[r²SCAN] Sc2Cr2C3 in C2/m: distance between the nearest chromium and carbon atoms = 1.87 angstrom, distance between the nearest scandium and carbon atoms = 2.24 angstrom
[r²SCAN] LaSc3Zn2 in P4/mmm: distance between the nearest scandium and zinc atoms = 2.89 angstrom, closest La–La contact distance = 3.39 angstrom
[r2SCAN+U] Rb2KNp2O7 in P-1, No. 2: distance between the nearest neptunium and oxygen atoms = 1.92 angstrom, distance between the nearest rubidium and oxygen atoms = 2.86 angstrom, distance between the nearest potassium and oxygen atoms = 2.99 angstrom
[r2SCAN+rVV10] Cs4PbCl6 in R-3c, No. 167: distance between the nearest lead and chlorine atoms = 2.89 angstrom, distance between the nearest cesium and chlorine atoms = 3.41 angstrom
[r²SCAN] SrLaAuZn in P4mm, No. 99: distance between the nearest lanthanum and gold atoms = 3.18 angstrom, distance between the nearest lanthanum and zinc atoms = 3.22 angstrom, distance between the nearest strontium and gold atoms = 3.41 angstrom
[r²SCAN] Ti3TaIn2 in P4/mmm, No. 123: distance between the nearest titanium and tantalum atoms = 2.79 angstrom, distance between the nearest titanium and indium atoms = 2.93 angstrom
[r²SCAN] Na6HgCl8 in Fm-3m, No. 225: distance between the nearest mercury and chlorine atoms = 2.70 angstrom, distance between the nearest sodium and chlorine atoms = 2.81 angstrom
[r²SCAN] CaMnZnH6 in P6_3/mmc, No. 194: distance between the nearest manganese and hydrogen atoms = 1.62 angstrom, distance between the nearest zinc and hydrogen atoms = 1.82 angstrom, distance between the nearest calcium and hydrogen atoms = 2.49 angstrom